1. θ-Al2O3, Mg_Al–Mg_Al, global-minimum configuration found for each charge state: DD-r2SCAN (remark: the supercell may bias an open shell's anisotropy; not checked against measurements) formation energy shift per percent of tensile biaxial (001) strain, q = +1, at E_F = E_V -355 meV/%, ∂E_form/∂ε for [100] uniaxial loading with free lateral relaxation, tensile strain positive, charge +1, Fermi energy at the VBM -135 meV/%